Computed values

[GGA-PBE] hafnium niobium carbide Hf3NbC4 in R-3m: mass density = 11.52 g cm⁻³, mean nearest-neighbour distance = 2.292 Å, a-axis lattice constant = 3.254 Å, lattice constant c = 31.90 Å, mean Hf-site bond distance (CN = 6) = 2.313 Å
[GGA-PBEsol] Mn-Pt compound Mn3Pt in P-4m2, -2.25% biaxial (001) strain at constant perpendicular cell length (remark: doubtful): E(ε) − E(0) = 14.44 meV per atom
[GGA-PBE] BeZn2 in Amm2, +1% biaxial strain in the (100) plane: volume = 12.8 Å3/atom
[DFT-LDA] ScInN2 in R-3m, +2% biaxial strain in the (0001) plane: theoretical energy band gap = 1.86 eV
[PBE+U] K2TaVO6 in Amm2 (remark: doubtful): hole effective mass (harmonic mean over directions) = 1.553 m0
[WC] calcite-type NiCO3, spin polarisation off: theoretical energy band gap = 0.00 eV
[HSE] 4H-SiC, [0001] axis strained uniaxially by -2%: theoretical lowest direct bandgap = 4.459 eV; vs measured: unstrained SiC (cubic, F-43m): smallest direct gap = 6.0 eV (300 K)
[optB88-vdW+U] tungsten molybdenum selenide W3MoSe8 in P-6m2, lattice fixed to that of W3MoS8: theoretical energy band gap = 0.64 eV
[GW (G0W0@PBE)] HfSnO4 in Cmmm, +0.8% biaxial strain in the (100) plane: theoretical energy band gap = 3.57 eV
[PET-OMat-S (machine-learned potential)] Ag8SeS3 in Pm-3m: formation energy from the elements = -0.01 eV atom⁻¹
[PET-OMat-S (machine-learned potential)] Sr-Ca compound SrCa in Pm-3m: modulus of rigidity (Hill average) = 5.67 GPa, Young's modulus (Voigt–Reuss–Hill average) = 14.78 GPa, energy difference ΔE with respect to the Pmma phase = 6.35 meV per atom, Poisson's ratio (Hill) = 0.303
[r²SCAN] K2Co2O3 in P21/c: magnetization M = 0.00 Bohr magnetons per atom
[GGA-PBEsol] tungsten molybdenum oxide W3MoO12 in I4mm, (001) in-plane biaxial strain of -2.4%: strain perpendicular to the (001) plane = 2.732 %
[GGA-PBE] Zr-Pd-Au-Zn compound ZrPd4AuZn2 in R-3m, 2.5 GPa: volume change = -1.725 %
[BLYP] AgGaSSe, freestanding sheet, lattice fixed to that of InGaSSe (remark: doubtful): vacuum work function = 4.82 eV
[r2SCAN+D4] AgSbS2 in Pmmm (remark: doubtful: it includes the strain energy of another functional's geometry): formation energy from the elements = -0.08 eV atom⁻¹; vs measured: AgSbS2 (phase not stated): formation enthalpy = -103 kJ/mol (298 K, EMF)
[GGA-PBE] NbMoCN in P3m1, +2.4% biaxial (0001) strain at constant perpendicular cell length: DOS near E_F (about ±0.2 eV) = 0.386 states/eV per atom, E(ε) − E(0) = 25.35 meV per atom, average in-plane normal stress (+ tensile, − compressive) = 14.91 GPa
[PET-MAD-S 1.6 (machine-learned potential)] rubidium indium telluride RbInTe2 in I4/mcm: volume = 37.2 Å3/atom
[GGA-PBEsol] hafnium zirconium titanium nitride HfZr2Ti2N5 in R3m, (0001) in-plane biaxial strain of +1.6%: a-axis lattice constant = 3.173 Å, lattice constant c = 37.65 Å, mass density = 7.992 g cm⁻³, mean nearest-neighbour distance = 2.207 Å, min. Ti–1NN distance = 2.147 Å, d_max from Ti to its first coordination shell = 2.205 Å
[GGA-PBE] magnesium chromium oxide MgCr4O8 in F-43m, (001) in-plane biaxial strain of +1%: DOS near E_F (about ±0.4 eV) = 0.507 states/eV per atom, spin polarization near the Fermi level = 99.95 %, maximum site-projected spin moment = 2.087 μ_B, E(ε) − E(0) = 1.262 meV per atom, average in-plane normal stress (+ tensile, − compressive) = 1.835 GPa
[GGA-PBEsol] BaSrFeBiO6 in F-43m, (001) in-plane biaxial strain of +2.4% (remark: not the ground state): magnetization M = 0.30 Bohr magnetons per atom
[DFT-LDA] zirconium tin carbide ZrSn3C4 in P-43m: hole effective mass (harmonic mean over directions) = 0.709 m0
[r2SCAN+D4] 4H-CdI2 (remark: doubtful: it includes the strain energy of another functional's geometry): formation energy from the elements = -0.94 eV atom⁻¹; vs measured: CdI2 (hexagonal): formation enthalpy = -203.3 kJ/mol, or -0.7024 eV/atom (298 K)
[Stillinger-Weber (force field)] cadmium mercury zinc sulfide CdHgZn2S4 in P3m1: elastic constant C44 = 27.43 GPa, Poisson's ratio (Hill) = 0.323, longitudinal sound velocity v_l (polycrystalline) = 4.879 km s⁻¹, isotropic aggregate V_S = 2.493 km s⁻¹, θ_D from elastic constants = 295.6 K